DFT results

optB86b-vdW gives antiparallel bilayer HfS2 halfway between the AbC AcB and AbC BaC stackings (ε_xx = ε_yy = +4%, atomic planes listed from the bottom, A/B/C for anions and a/b/c for cations) (remark: not checked against measurements; sensitive to the choice of valence shells) a total energy relative to the AbC AcB stacking of 13.05 meV per unit cell and a vertical distance between the nearest atomic planes of adjacent layers of 3.127 Å. optB86b-vdW gives an antiparallel bilayer of SnS2 on ZrS2 in AbC CbA stacking (sites lettered from the bottom, anions in capitals, strained to a common lattice) (remark: not checked against measurements; sensitive to the choice of valence shells) a total energy relative to the AbC AcB stacking of 76.19 meV per unit cell and a vertical distance between the nearest atomic planes of adjacent layers of 3.541 Å. r²SCAN+rVV10 gives an antiparallel bilayer of PtS2 with its upper layer shifted 1/6 of the cell's long diagonal from AbC CbA stacking (at -4% biaxial strain, sites lettered from the bottom, anions in capitals, AbC AcB is at 1/3) (remark: not checked against measurements) a total energy relative to the AbC AcB stacking of 48.18 meV per unit cell, a vertical distance between the nearest atomic planes of adjacent layers of 3.467 Å and an electrostatic potential step Δφ across the slab (vacuum above minus below) of 11.6 mV. r²SCAN+rVV10 predicts that the AbC BaC structure of the antiparallel (AP) bilayer with SnSe2 above ZrSe2 (bottom-up stacking notation, uppercase anions, strained into a commensurate 1×1 cell) (remark: not checked against measurements) has a total energy relative to the AbC AcB stacking of 12.54 meV per unit cell, a vertical distance between the nearest atomic planes of adjacent layers of 3.196 Å, an electrostatic potential step Δφ across the slab (vacuum above minus below) of -42.3 mV, an interlayer shear mode of rigid layers of 12.1 cm-1, an ω_LBM (rigid layers) of 28.3 cm-1 and an interlayer electron transfer (bottom to top) of 1.50 ×10¹² cm⁻². DFT-LDA gives an antiparallel bilayer of PtS2 on HfS2 midway between AbC AcB and AbC BaC stacking (bottom-up stacking notation, uppercase anions, strained into a commensurate 1×1 cell) (remark: not checked against measurements) a total energy relative to the AbC AcB stacking of 22.73 meV per unit cell, a vertical distance between the nearest atomic planes of adjacent layers of 2.935 Å and an electrostatic potential step Δφ across the slab (vacuum above minus below) of -71.6 mV. DFT-LDA predicts that double-layer SnS2 with a 180° interlayer rotation and atomic planes stacked AbC CbA from bottom to top (ε_xx = ε_yy = -2%, atomic planes listed from the bottom, A/B/C for anions and a/b/c for cations) (remark: not checked against measurements) has a total energy relative to the AbC AcB stacking of 69.61 meV per unit cell and a vertical distance between the nearest atomic planes of adjacent layers of 3.642 Å. DFT-LDA predicts that double-layer HfSe2 with a 180° interlayer rotation and atomic planes stacked AbC CbA from bottom to top (ε_xx = ε_yy = +2%, atomic planes listed from the bottom, A/B/C for anions and a/b/c for cations) (remark: not checked against measurements) has a total energy relative to the AbC AcB stacking of 56.85 meV per unit cell and a vertical distance between the nearest atomic planes of adjacent layers of 3.513 Å. DFT-LDA gives antiparallel bilayer SnSe2 halfway between the AbC AcB and AbC BaC stackings (ε_xx = ε_yy = -2%, atomic planes listed from the bottom, A/B/C for anions and a/b/c for cations) (remark: not checked against measurements) a total energy relative to the AbC AcB stacking of 26.00 meV per unit cell and a vertical distance between the nearest atomic planes of adjacent layers of 2.968 Å. r²SCAN+rVV10 gives double-layer PtSe2 with a 180° interlayer rotation and atomic planes stacked AbC CbA from bottom to top (ε_xx = ε_yy = +4%, atomic planes listed from the bottom, A/B/C for anions and a/b/c for cations) (remark: not checked against measurements) a total energy relative to the AbC AcB stacking of 142.36 meV per unit cell and a vertical distance between the nearest atomic planes of adjacent layers of 3.813 Å. r²SCAN+rVV10 predicts that an antiparallel bilayer of HfSe2 on ZrSe2 in AbC CbA stacking (bottom-up stacking notation, uppercase anions, strained into a commensurate 1×1 cell) (remark: not checked against measurements) has a total energy relative to the AbC AcB stacking of 69.64 meV per unit cell, a vertical distance between the nearest atomic planes of adjacent layers of 3.709 Å and an electrostatic potential step Δφ across the slab (vacuum above minus below) of 37.4 mV. r²SCAN+rVV10 gives an antiparallel bilayer of PtSe2 on ZrS2 with its upper layer shifted 1/6 of the cell's long diagonal from AbC CbA stacking (sites lettered from the bottom, anions in capitals, strained to a common lattice, AbC AcB is at 1/3) (remark: not checked against measurements) a total energy relative to the AbC AcB stacking of 48.76 meV per unit cell, a vertical distance between the nearest atomic planes of adjacent layers of 3.402 Å and an electrostatic potential step Δφ across the slab (vacuum above minus below) of 124.4 mV. rev-vdW-DF2 predicts that antiparallel bilayer ZrSe2 halfway between the AbC AcB and AbC BaC stackings (ε_xx = ε_yy = +2%, atomic planes listed from the bottom, A/B/C for anions and a/b/c for cations) (remark: not checked against measurements; sensitive to the choice of valence shells) has a total energy relative to the AbC AcB stacking of 13.62 meV per unit cell and a vertical distance between the nearest atomic planes of adjacent layers of 3.161 Å. rev-vdW-DF2 predicts that the AbC BaC structure of the antiparallel (AP) bilayer with PtSe2 above SnS2 (bottom-up stacking notation, uppercase anions, strained into a commensurate 1×1 cell) (remark: not checked against measurements; sensitive to the choice of valence shells) has a total energy relative to the AbC AcB stacking of 12.12 meV per unit cell and a vertical distance between the nearest atomic planes of adjacent layers of 2.940 Å. r²SCAN+rVV10 gives the AbC BaC structure of the antiparallel (AP) bilayer with PtSe2 above HfS2 (bottom-up stacking notation, uppercase anions, strained into a commensurate 1×1 cell) (remark: not checked against measurements) a total energy relative to the AbC AcB stacking of 14.83 meV per unit cell, a vertical distance between the nearest atomic planes of adjacent layers of 3.169 Å, an electrostatic potential step Δφ across the slab (vacuum above minus below) of -107.3 mV, an interlayer shear mode of rigid layers of 11.4 cm-1, an ω_LBM (rigid layers) of 25.8 cm-1 and an interlayer electron transfer (bottom to top) of 2.66 ×10¹² cm⁻². r²SCAN+rVV10 predicts that an antiparallel bilayer of HfS2 on ZrS2 with its upper layer shifted 7/12 of the cell's long diagonal from AbC CbA stacking (sites lettered from the bottom, anions in capitals, strained to a common lattice, AbC AcB is at 1/3) (remark: not checked against measurements) has a total energy relative to the AbC AcB stacking of 8.25 meV per unit cell, a vertical distance between the nearest atomic planes of adjacent layers of 3.130 Å and an electrostatic potential step Δφ across the slab (vacuum above minus below) of -4.8 mV. DFT-LDA predicts that an antiparallel bilayer of SnSe2 on HfSe2 in AbC CbA stacking (bottom-up stacking notation, uppercase anions, strained into a commensurate 1×1 cell) (remark: not checked against measurements) has a total energy relative to the AbC AcB stacking of 75.39 meV per unit cell, a vertical distance between the nearest atomic planes of adjacent layers of 3.547 Å and an electrostatic potential step Δφ across the slab (vacuum above minus below) of 62.8 mV.